Formula, Space group, System, Functional, Electron affinity [eV]
(0001)-oriented Mg2O8Pt3 surface, R-3m, 9.7 Å thin film, DFT (PBEsol), 5.35